First-principles data

[DD-PBE0 on HSE06 geometries] α-Al2O3 (space group R-3c), point defect Ni_{i}, charge +2, spin 1, about S6 symmetry, nucleus: Al with 6 O at 1.83 to 2.03 Å, 3.69 Å from the atom with the most spin, mean of 6 alike: quadrupole coupling constant CQ(²⁷Al) = 2.79 MHz, integrated spin magnetization in the atom's Voronoi volume = 0.002 electrons
[HSE06 hybrid DFT] wurtzite AlN (space group P63mc), Ga_{Al}–S_{N} complex, charge 0, spin 1/2, about Cs symmetry, nucleus: Al with 4 N at 1.86 to 1.91 Å, 3.31 Å from the atom with the most spin: quadrupole coupling constant CQ(²⁷Al) = -3.09 MHz, electric field gradient asymmetry parameter = 0.33, integrated spin magnetization in the atom's Voronoi volume = 0.012 electrons, s-orbital spin population in the atom's PAW sphere = 0.004 electrons, p-orbital spin population in the atom's PAW sphere = 0.003 electrons, d contribution to the site's PAW-sphere spin magnetisation = 0.001 electrons
[DD-PBE0 on HSE06 geometries] hexagonal GeO2, Al_{Ge}–Si_{Ge} complex, charge +1, spin 1, about C1 symmetry, nucleus: Al with 4 O at 1.68 to 1.84 Å, part of the defect, 1.84 Å from the atom with the most spin: quadrupole coupling constant CQ(²⁷Al) = -18.8 MHz, integrated spin magnetization in the atom's Voronoi volume = -0.016 electrons
[r2SCAN on HSE06 geometries] monoclinic ZrO2 (space group P21/c), Al on Zr's site next to a vacancy of O, charge 0, spin 1/2, on the O site with 3 Zr at a mean 2.09 Å, about C1 symmetry, nucleus: Al with 5 O at 1.84 to 2.02 Å, part of the defect, 4.39 Å from the atom with the most spin: quadrupole coupling constant CQ(²⁷Al) = 8.51 MHz, integrated spin magnetization in the atom's Voronoi volume = 0.045 electrons
[HSE06 hybrid DFT] low quartz (O2Si), Al_{Si}–Li_{i} complex, charge +1, spin 1/2, about C1 symmetry, nucleus: Al with 4 O at 1.67 to 1.82 Å and 1 Li at 2.58 Å, part of the defect, 1.82 Å from the atom with the most spin (remark: HSE06, which gave the structure, may spread the hole too far): quadrupole coupling constant CQ(²⁷Al) = -12.4 MHz, electric field gradient asymmetry parameter = 0.74, integrated spin magnetization in the atom's Voronoi volume = -0.007 electrons, s-orbital spin population in the atom's PAW sphere = -0.003 electrons, p-orbital spin population in the atom's PAW sphere = -0.006 electrons, d contribution to the site's PAW-sphere spin magnetisation = -0.001 electrons